Simulation summary

We ran HSE06 + SOC on p-type conduction in monoclinic Ag₂ZnSnTeS₃ (No. 8) and found that its Seebeck coefficient at 300 K (doping 1e+18 per cm³) is 606 μV/K, its Seebeck coefficient at 300 K (doping 1e+19 per cm³) is 408 μV/K, its Seebeck coefficient at 300 K (doping 1e+20 per cm³) is 220 μV/K and its Seebeck coefficient at 300 K (doping 1e+21 per cm³) is 70 μV/K.